Simulation summary

Within rev-vdW-DF2//r2SCAN+rVV10, the etch step (*Si)3SiBr + H2O(g) → (*Si)2SiBr(OH) + *SiH (H2O breaking the Si-Si back bond) on Br/Si(111) at a coverage of one Br on every top-layer Si atom (1.15 nm² cell) (remark: not checked against measurements) is found to have an energy of adsorption before reaction (negative = favourable) of -0.08 eV and a reaction energy from separated reactants to product of 0.75 eV.
Within ωB97M-V//r2SCAN+rVV10, the etch step (*O)Si(OH)3 + H2O(g) → *OH + Si(OH)4(g) (H2O breaking the last Si-O back bond, with a neighbouring group of the surface as the proton's relay; once the site has reacted with 1 H2O) on a-SiO2, surface OH number density = 4.1 per nm² (at a site where one Si atom starts bonded to O at 1.61, O at 1.62, O at 1.63, O at 1.64 Å, 1.45 nm² cell) (remark: not checked against measurements; one patch of a glass that a learned potential made; one site of one small amorphous model; the surface is metastable, as it has a lower form) is found to have an adsorption energy of the reactant in the initial state, negative when bound of -0.58 eV, a ΔE_r from isolated reactants to desorbed products of 0.79 eV, an overall reaction energy at the most favorable site found, separated reactants to separated products of 0.71 eV, an energy of the adsorbed products relative to the separated reactants, before desorption of -0.48 eV and an E_des(product) of 1.27 eV.